BI₃* → BI₂* + I* on Mo(110) precovered with 23.2 B/nm², 1.12 nm² cell | rev-vdW-DF2 (remark: this method missed its lab check on clean surfaces' barriers) | reverse activation barrier from the separately adsorbed products 0.72 eV | energy of the transition state relative to the gas-phase reactant -1.68 eV
zinc-blende gallium phosphide, P vacancy defect, charge +2, spin 1/2, about C3v symmetry, nucleus: Ga with 4 P at 2.35 to 2.40 Å, 3.66 Å from the atom with the most spin, mean of 6 alike | HSE06 (remark: this charge is never the stable one; the isotropic part lacks core polarization) | isotropic ⁶⁹Ga hyperfine coupling a 23.3 MHz | axial ⁶⁹Ga hyperfine coupling b (A∥ = a + 2b) 1.44 MHz
Mo + Sn system (two neutral atoms in free space), lowest electronic state found, spin-unrestricted | scalar-relativistic r2SCAN | net number of unpaired spins (1.4 Å apart) 2 | net number of unpaired spins (1.5 Å apart) 4 | net number of unpaired spins (1.6 Å apart) 4 | net number of unpaired spins (1.8 Å apart) 4
NEtMe2 adsorbed on hydroxylated α-Al2O3(0001), with 15.3 bridging OH per nm², coverage 0.73 per nm², intact | r2SCAN+rVV10 in VASP (remark: not checked against measurements) | adsorption energy (negative if bound) -0.74 eV
vapor-phase conversion of BBr₃ and AlH₃ into BHBr₂ and AlH₂Br by exchange of ligands | ωB97M-V//ωB97X-D3(BJ) | Eckart tunneling factor at the highest transition state (100 °C) 1 | Eckart tunneling factor at the highest transition state (200 °C) 1 | Eckart tunneling factor at the highest transition state (300 °C) 1 | Eckart tunneling factor at the highest transition state (400 °C) 1
clean RuAl(110) surface, surface Ru atom (bonded to 6 Al and 4 Ru, and to N of the adsorbate; 0.1 Å above the adsorbate-free surface's top heavy atom) beside intact adsorbed pyridine, coverage 1.00 per nm² | PBEsol ΔSCF on r2SCAN+rVV10 geometries (remark: its lab check passed, but had no case like this) | core-level Ru 3d5/2 binding-energy shift (relative to the substrate's own line) 0.22 eV
SiI3N(C(CH3)(NCH3))(CH3) adsorbed on Si-terminated IrSi(011) (axes b < a < c) | rev-vdW-DF2 (remark: a lower, chelated state may have been missed) | shortest bond from adsorbate N to surface Si 1.93 Å | longest C-N bond length within the adsorbate 1.48 Å | C-C bond length within the adsorbate 1.50 Å | N-Si bond length within the adsorbate 1.78 Å | longest Si-I bond length within the adsorbate 2.48 Å
NbRh₃ (P6₃/mmc), r2SCAN structure | LAK | mean Fermi velocity 5.49 ×10⁵ m/s